Calculated properties

single Mo adatom on Si(111), with one CH3 on each top Si atom, unreacted with the surface
functional: rev-vdW-DF2
remark: the same calculation in r2SCAN+rVV10 missed its lab check; an atom lies within the surface
binding energy against the free atom (positive if bound): 2.51 eV

single Ru adatom on the bare Ti termination of TiN(111), unreacted with the surface
functional: PBEsol
remark: the same calculation in r2SCAN+rVV10 missed its lab check; includes a change of the slab's own moment; the program warned about an electronic state; the slab's magnetism may be an artefact
binding energy against the free atom (positive if bound): 7.38 eV

single Ti adatom on a free monolayer of MoS2, with one top S in 16 missing, unreacted with the surface
functional: HSE06+D3(BJ)//r2SCAN+rVV10
remark: the same calculation in r2SCAN+rVV10 missed its lab check
binding energy against the free atom (positive if bound): 5.42 eV

single Ni adatom on α-cristobalite SiO2(101) with 4.9 F per nm², unreacted with the surface
functional: PBEsol
remark: the same calculation in r2SCAN+rVV10 missed its lab check; an atom lies within the surface
binding energy against the free atom (positive if bound): 1.67 eV

a single Co adatom on θ-TaN(0001), with a full layer of NH in the places of the next N, unreacted with the surface
functional: r2SCAN+rVV10
remark: this method missed its lab check; the program warned about an electronic state; the slab's magnetism may be an artefact; an idealized termination
binding energy against the free atom (positive if bound): 2.95 eV